First-principles data

| crystal | space group | method | result |
|---|---|---|---|
| MoTe6O6F30 | P-1, #2 | r²SCAN+rVV10 | lattice energy 216.7 kJ/mol; lattice energy without the dispersion term 49.1 kJ/mol |
| SF4 | P212121 | r²SCAN+rVV10 | lattice energy 45.2 kJ/mol |